[PBE] Cu2InGaO4 in P-3m1: lowest optical phonon at the zone centre (negative if imaginary) = 44.00 cm⁻¹
[PBE] ordered Si0.625Ge0.375 in P-43m, No. 215, +2.4% biaxial strain parallel to (111), zero out-of-plane strain: mean electron effective mass = 0.13 m_e
[PET-OMAD-S (machine-learned potential)] AuBiS2 in P3m1, No. 156: formation energy = 0.01 eV/atom
[PET-OMAD-S (machine-learned potential)] GaAlAsSb in P3m1, No. 156: bulk modulus = 54 GPa